hexagonal CsPo(11-20) (P63/mmc, No. 194), 9.3 Å thin film by DFT (r2SCAN) => average nearest-neighbor distance 3.539 Å, separation of the film's two opposite outermost atomic planes 6.198 Å, shortest interatomic distance d_min 3.223 Å
Ta3WMo (C2/m), (100) surface, 13.1 Å film by DFT (r2SCAN) => average nearest-neighbor distance 2.686 Å, separation of the film's two opposite outermost atomic planes 11.58 Å, shortest interatomic distance d_min 2.558 Å
rhombohedral ScSnO2(11-20) (R-3m, No. 166), 8.0 Å thin film by DFT (r2SCAN) => average nearest-neighbor distance 2.094 Å, separation of the film's two opposite outermost atomic planes 6.333 Å, shortest interatomic distance d_min 1.996 Å
SrScHfPt2, (100) film, about 9 Å thick, with Au for the outermost Pt by DFT (PBEsol) => average nearest-neighbor distance 2.767 Å, out-of-plane distance between the outermost atoms 6.872 Å, distance from a substituted site to the nearest host atom in the film 2.648 Å
tetragonal InBi (indium bismuthide) (P4/nmm, No. 129), (101) slab, 3.5 Å thin film by DFT (PBEsol) => average nearest-neighbor distance 2.978 Å, separation of the film's two opposite outermost atomic planes 1.661 Å, shortest interatomic distance d_min 2.978 Å
tetragonal Nb5Pd4Au(110) (P4/mmm, No. 123), 7.9 Å thin film by DFT (r2SCAN) => average nearest-neighbor distance 2.741 Å, separation of the film's two opposite outermost atomic planes 6.061 Å, shortest interatomic distance d_min 2.725 Å
orthorhombic Ag2SiSe3(100) (Cmc21, No. 36), 6.0 Å thin film by hybrid DFT (HSE06) => average nearest-neighbor distance 2.371 Å, separation of the film's two opposite outermost atomic planes 3.957 Å, shortest interatomic distance d_min 2.239 Å
tetragonal Sc2GeTe4(100) (I-4m2, No. 119), 8.7 Å thin film by DFT (r2SCAN) => average nearest-neighbor distance 2.800 Å, separation of the film's two opposite outermost atomic planes 6.931 Å, shortest interatomic distance d_min 2.669 Å
orthorhombic YIrGa(001) (Pnma, No. 62), 11.5 Å thin film by DFT (r2SCAN) => average nearest-neighbor distance 2.628 Å, separation of the film's two opposite outermost atomic planes 10.40 Å, shortest interatomic distance d_min 2.524 Å
tetragonal SrCaTi2O6(100) (I-42m, No. 121), 8.1 Å thin film by DFT (r2SCAN) => average nearest-neighbor distance 1.990 Å, separation of the film's two opposite outermost atomic planes 7.384 Å, shortest interatomic distance d_min 1.764 Å
Cs2AgCl (Cmcm), (001) surface, 19.5 Å film by DFT (r2SCAN) => average nearest-neighbor distance 3.284 Å, separation of the film's two opposite outermost atomic planes 17.79 Å, shortest interatomic distance d_min 2.836 Å
monoclinic RhTeBr (P21/m, No. 11), 2D sheet, 4 layers thick by HSE06+D3 => average nearest-neighbor distance 2.549 Å, out-of-plane distance between the outermost atoms 27.09 Å, average layer-to-layer distance 7.386 Å
monoclinic Cu2InSeS2(010) (Cc, No. 9), 5.8 Å thin film by DFT (r2SCAN) => average nearest-neighbor distance 2.285 Å, separation of the film's two opposite outermost atomic planes 4.173 Å, shortest interatomic distance d_min 2.227 Å
monoclinic Mg2IrZn2(100) (C2/c, No. 15), 9.1 Å thin film by DFT (r2SCAN) => average nearest-neighbor distance 2.628 Å, separation of the film's two opposite outermost atomic planes 7.789 Å, shortest interatomic distance d_min 2.601 Å
tetragonal Ti2TaNbC4(110) (P4mm, No. 99), 4.4 Å thin film by DFT (r2SCAN) => average nearest-neighbor distance 2.125 Å, separation of the film's two opposite outermost atomic planes 2.276 Å, shortest interatomic distance d_min 2.112 Å
cubic V2MoMn(110) (Fm-3m, No. 225), 10.4 Å thin film by DFT (PBEsol) => average nearest-neighbor distance 2.471 Å, separation of the film's two opposite outermost atomic planes 8.386 Å, shortest interatomic distance d_min 2.412 Å
monoclinic MgNd2TiO6(010) (P21/c, No. 14), 5.6 Å thin film by DFT (PBEsol) => average nearest-neighbor distance 1.980 Å, separation of the film's two opposite outermost atomic planes 4.734 Å, shortest interatomic distance d_min 1.816 Å
YPd2Au8, (100) film, about 7 Å thick (on the ordered crystal's own axes), with Cu for the outermost Au by DFT (PBEsol) => average nearest-neighbor distance 2.685 Å, out-of-plane distance between the outermost atoms 5.928 Å, distance from a substituted site to the nearest host atom in the film 2.636 Å
monoclinic TiGeO4(110) (C2/m, No. 12), 7.0 Å thin film by hybrid DFT (HSE06) => average nearest-neighbor distance 1.823 Å, separation of the film's two opposite outermost atomic planes 5.846 Å, shortest interatomic distance d_min 1.774 Å
Ge4S2SeTe (P21/m), (010) surface, 3.9 Å film by DFT (PBEsol) => average nearest-neighbor distance 2.486 Å, separation of the film's two opposite outermost atomic planes 2.345 Å, shortest interatomic distance d_min 2.403 Å
orthorhombic HfNiSi3(010) (Cmmm, No. 65), 10.1 Å thin film by DFT (r2SCAN) => average nearest-neighbor distance 2.346 Å, separation of the film's two opposite outermost atomic planes 8.140 Å, shortest interatomic distance d_min 2.143 Å
monoclinic V7Mo2(100) (C2/m, No. 12), 17.9 Å thin film by DFT (r2SCAN) => average nearest-neighbor distance 2.540 Å, separation of the film's two opposite outermost atomic planes 16.30 Å, shortest interatomic distance d_min 2.455 Å
orthorhombic Ag2ClF2(001) (Fddd, No. 70), 4.7 Å thin film by DFT (r2SCAN) => average nearest-neighbor distance 2.194 Å, separation of the film's two opposite outermost atomic planes 3.687 Å, shortest interatomic distance d_min 2.097 Å
tetragonal Nb8Ir(100) (I4/mmm, No. 139), 4.8 Å thin film by DFT (r2SCAN) => average nearest-neighbor distance 2.713 Å, separation of the film's two opposite outermost atomic planes 2.945 Å, shortest interatomic distance d_min 2.680 Å